Relaxed structures from a DFT study of Cu on Ga's site next to Te on As's site in GaAs (F-43m)

They can include metastable forms, forms that only their symmetry keeps from distorting, and reference structures, such as a clean host or a free molecule. Many lattices were held, and may come from another functional. Learned potentials proposed many of the starting structures, and made any amorphous part.

A supercell with the defect (107 As, 1 Cu, 107 Ga and 1 Te atoms, charge -1), relaxed in r2SCAN:
216
Lattice="0 0 -17.0037 17.0042 0 0 0 -17.0043 0" pbc="T T T"
Ga 11.354 -17.002 -17
Ga 17.002 -11.354 -17
Ga 5.672 -11.332 -16.998
Ga 2.834 -8.509 -16.999
Ga 8.507 -8.507 -17.002
Ga 5.688 -5.688 -16.999
Ga 11.332 -5.672 -16.998
Ga 8.509 -2.835 -16.999
Cu 16.905 -16.905 -16.903
Ga 2.8 -14.179 -16.944
Ga 2.927 -2.927 -16.919
Ga 14.179 -2.799 -16.944
As 1.374 -15.616 -15.621
As 7.083 -15.586 -15.586
As 12.771 -15.59 -15.588
As 9.922 -12.755 -15.586
As 15.59 -12.771 -15.588
As 4.26 -12.743 -15.586
As 1.416 -9.923 -15.586
As 7.089 -9.917 -15.585
As 12.755 -9.923 -15.586
As 4.251 -7.086 -15.585
As 9.917 -7.089 -15.585
As 15.586 -7.083 -15.586
As 1.397 -4.256 -15.559
As 7.086 -4.251 -15.584
As 12.743 -4.26 -15.586
As 4.256 -1.397 -15.559
As 9.923 -1.416 -15.586
As 15.616 -1.374 -15.621
Ga 2.796 -16.943 -14.182
Ga 0.048 -14.189 -14.188
Ga 5.665 -14.166 -14.166
Ga 11.352 -14.182 -14.181
Ga 14.182 -11.352 -14.181
Ga 2.837 -11.338 -14.164
Ga 8.506 -11.34 -14.17
Ga -0.001 -8.505 -14.171
Ga 5.669 -8.503 -14.167
Ga 11.339 -8.506 -14.17
Ga 2.828 -5.673 -14.163
Ga 8.503 -5.67 -14.167
Ga 14.166 -5.664 -14.166
Ga 5.673 -2.828 -14.163
Ga 11.338 -2.837 -14.164
Ga 16.943 -2.796 -14.182
Ga 8.505 0.001 -14.171
Ga 14.189 -0.048 -14.188
As 9.922 -15.586 -12.755
As 15.589 -15.589 -12.772
As 7.088 -12.752 -12.752
As 12.756 -12.756 -12.756
As 4.253 -9.917 -12.751
As 9.92 -9.921 -12.753
As 15.586 -9.922 -12.755
As 7.084 -7.085 -12.751
As 12.752 -7.088 -12.752
As 9.917 -4.253 -12.751
As 4.248 -4.248 -12.753
As 1.412 -1.412 -12.768
As 4.258 -15.586 -12.745
As 1.416 -12.744 -12.745
As 1.414 -7.089 -12.748
As 15.586 -4.258 -12.745
As 7.089 -1.414 -12.748
As 12.744 -1.416 -12.745
Ga 17 -17.001 -11.353
Ga 14.182 -14.182 -11.351
Ga 5.671 -16.997 -11.333
Ga 2.837 -14.165 -11.339
Ga 8.506 -14.171 -11.339
Ga 0.004 -11.334 -11.334
Ga 5.67 -11.336 -11.336
Ga 11.341 -11.341 -11.341
Ga 2.834 -8.503 -11.334
Ga 8.503 -8.503 -11.336
Ga 14.17 -8.506 -11.339
Ga 5.665 -5.665 -11.338
Ga 11.336 -5.67 -11.336
Ga 16.997 -5.671 -11.333
Ga 2.821 -2.821 -11.349
Ga 8.503 -2.834 -11.334
Ga 14.164 -2.837 -11.339
Ga 11.334 -0.004 -11.334
As 1.415 -15.586 -9.924
As 7.089 -15.585 -9.917
As 12.754 -15.586 -9.923
As 4.253 -12.75 -9.918
As 9.921 -12.753 -9.92
As 15.586 -12.755 -9.923
As 1.417 -9.917 -9.918
As 7.086 -9.918 -9.918
As 12.753 -9.921 -9.92
As 4.251 -7.084 -9.919
As 9.918 -7.086 -9.918
As 15.585 -7.089 -9.917
As 7.084 -4.251 -9.919
As 12.75 -4.253 -9.918
As 1.416 -4.25 -9.923
As 4.249 -1.416 -9.923
As 9.917 -1.417 -9.918
As 15.586 -1.415 -9.924
Ga 2.834 -16.999 -8.509
Ga 8.506 -17.001 -8.506
Ga -0.001 -14.172 -8.506
Ga 5.67 -14.167 -8.504
Ga 11.34 -14.171 -8.505
Ga 2.835 -11.334 -8.504
Ga 8.504 -11.337 -8.503
Ga 14.171 -11.34 -8.505
Ga 5.668 -8.502 -8.502
Ga 11.337 -8.504 -8.503
Ga 17.001 -8.506 -8.506
Ga 2.831 -5.666 -8.507
Ga 8.502 -5.668 -8.502
Ga 14.167 -5.67 -8.503
Ga 5.666 -2.831 -8.507
Ga 11.334 -2.835 -8.504
Ga 16.999 -2.834 -8.51
Ga 14.171 0.001 -8.506
As 4.251 -15.584 -7.087
As 9.917 -15.585 -7.089
As 15.586 -15.586 -7.084
As 7.085 -12.752 -7.085
As 12.753 -12.753 -7.087
As 1.415 -12.747 -7.091
As 4.252 -9.919 -7.084
As 9.919 -9.919 -7.085
As 15.585 -9.918 -7.089
As 1.419 -7.094 -7.095
As 7.084 -7.085 -7.085
As 12.752 -7.085 -7.085
As 4.251 -4.251 -7.088
As 9.919 -4.252 -7.084
As 15.584 -4.251 -7.087
As 1.415 -1.415 -7.093
As 7.094 -1.419 -7.095
As 12.747 -1.415 -7.091
Ga 5.688 -16.999 -5.688
Ga 11.333 -16.998 -5.671
Ga 2.829 -14.162 -5.674
Ga 8.504 -14.168 -5.669
Ga 14.167 -14.167 -5.663
Ga 5.666 -11.338 -5.666
Ga 11.337 -11.337 -5.669
Ga 16.998 -11.333 -5.671
Ga 2.832 -8.506 -5.666
Ga 8.502 -8.502 -5.667
Ga 14.168 -8.505 -5.669
Ga 5.667 -5.667 -5.667
Ga 11.338 -5.666 -5.666
Ga 16.999 -5.688 -5.688
Ga 2.83 -2.83 -5.682
Ga 8.506 -2.832 -5.666
Ga 14.162 -2.829 -5.674
Ga 0.003 -0.003 -5.668
As 1.397 -15.558 -4.259
As 7.087 -15.585 -4.251
As 12.745 -15.588 -4.258
As 9.918 -12.752 -4.252
As 15.588 -12.745 -4.258
As 1.417 -9.922 -4.251
As 7.085 -9.919 -4.252
As 12.751 -9.918 -4.252
As 4.252 -7.087 -4.252
As 9.919 -7.085 -4.252
As 15.584 -7.087 -4.251
As 1.424 -4.281 -4.282
As 7.087 -4.252 -4.252
As 4.281 -1.424 -4.282
As 9.922 -1.417 -4.251
As 15.558 -1.397 -4.259
As 4.249 -12.752 -4.25
As 12.752 -4.249 -4.25
Ga 2.929 -16.918 -2.93
Ga 16.918 -2.929 -2.93
Ga 8.509 -17 -2.834
Ga 14.181 -16.946 -2.796
Ga 5.674 -14.162 -2.829
Ga 11.341 -14.166 -2.835
Ga 16.946 -14.181 -2.796
Ga 2.823 -11.347 -2.823
Ga 8.505 -11.335 -2.834
Ga 14.166 -11.341 -2.835
Ga 5.667 -8.507 -2.832
Ga 11.335 -8.505 -2.834
Ga 16.999 -8.509 -2.834
Ga 2.831 -5.681 -2.83
Ga 8.507 -5.667 -2.832
Ga 14.162 -5.674 -2.829
Ga 5.681 -2.831 -2.831
Ga 11.347 -2.823 -2.822
As 4.257 -15.558 -1.399
As 9.924 -15.587 -1.416
As 15.621 -15.621 -1.374
As 1.414 -12.765 -1.414
As 7.091 -12.748 -1.415
As 12.747 -12.747 -1.415
As 4.25 -9.922 -1.417
As 9.918 -9.918 -1.417
As 15.587 -9.924 -1.416
As 1.415 -7.091 -1.416
As 7.094 -7.094 -1.419
As 12.747 -7.091 -1.415
As 4.28 -4.28 -1.424
As 9.922 -4.25 -1.417
As 15.558 -4.257 -1.399
Te 1.375 -1.375 -1.378
As 7.091 -1.415 -1.416
As 12.766 -1.414 -1.414
Ga 8.506 -14.172 0.001
Ga 14.191 -14.191 -0.045
Ga 11.336 -11.336 -0.004
Ga 14.172 -8.506 0.001
Ga 0.003 -5.667 -0.003
Ga 5.667 -0.003 -0.003
